Calculated properties

Q: What does r²SCAN+rVV10 give for monoclinic (P21/c) HfO2 (clamped to the polar phase's (011) plane at -3% biaxial strain, in its own lowest orientation)?
A: The mean Bader charge of Hf is 2.73 e and the mean Bader charge of O is -1.36 e.